crystal & symmetry & case & method & result \\
\hline
tetragonal Zn$_{4}$ZrY$_{3}$ & P4/mmm, tetragonal & - & DFT-r2SCAN & maximum sphere-projected spin moment 0.21 μB \\
BaRu4P12 & Im-3 & - & DFT-r2SCAN & phosphorus electric field gradient (EFG) asymmetry parameter 0.84 \\
triclinic C$_{6}$H$_{8}$Br$_{2}$O$_{2}$S & P$\bar{1}$, triclinic & - & r2SCAN+rVV10 shifted to the HSE06 gap & long-wavelength limit of the optical refractive index n$_{∞}$ 1.76; clamped-ion dielectric permittivity ε(∞) 3.09; refractive index at a wavelength of 589 nm 1.80; double refraction at long wavelengths 0.206; birefringence Δn at 589 nm 0.248; reciprocal dispersive power 26 \\
tetragonal AuPt$_{3}$La$_{2}$As$_{4}$ & P$\bar{4}$m2, tetragonal & - & DFT-r2SCAN & closest Pt–As contact distance 2.48 Å; closest Au–As contact distance 2.63 Å; closest La–As contact distance 3.33 Å \\
monoclinic Al$_{2}$SrSiS$_{6}$ & C2/c, monoclinic & - & r2SCAN+rVV10 & effective mass of electrons at an angle of 2° to the normal of the (100) plane 0.61 m₀; electron m* (∥ b) 1.4 m₀; electron mass 2° off the c-axis 2.4 m₀ \\
tetragonal Ir$_{2}$VTaCa & I$\bar{4}$m2, tetragonal & 193Ir Mössbauer spectrum & DFT-r2SCAN & iridium isomer shift referenced to metallic iridium 2.91 mm/s \\
tetragonal TiP$_{2}$S$_{8}$ & P$\bar{4}$n2, tetragonal & - & r2SCAN+rVV10 & Pugh's ratio B/G 2.39; longitudinal speed of sound 3.50 km/s; v$_{t}$ 1.82 km/s; average acoustic velocity 2.03 km/s; θ$_{D}$ 210 K; κ$_{ph}$,min 0.48 W m-1 K-1 \\
orthorhombic Ac$_{2}$NaCsO$_{4}$ & Cmcm, orthorhombic & - & DFT-r2SCAN & average volume per atom 20.5 Å3/atom \\